* Cr1 Ga1 V6 [Pm-3], In on the Ga site (In_{Ga}), sublattice concentration 1/4: TM mean density of states in a window of roughly ±0.4 eV centred on EF 1.100 states/eV per atom
* C8 Hf1 Mo2 Ta1 Zr4 [C2/m]: DFT (r2SCAN) atomic volume 11.9 Å^3/atom
* Al7 Ni1 Ti4(001) surface [Immm], 18.0 Å slab: hybrid DFT (HSE06) (remark: doubtful: it includes the strain energy of another functional's geometry) specific surface energy 1.88 J/m²
* orthorhombic AgGaS2(010) surface, 4.0 Å slab: hybrid DFT (HSE06) specific surface energy 0.31 J/m²